Simulation summary

Within DFT-r2SCAN, monoclinic Cu$_{3}$PdZn [C2/m] is found to have a mean Bader charge (Pd) of -0.49 e, a mean Bader charge (Cu) of 0.05 e and a mean Bader charge (Zn) of 0.33 e.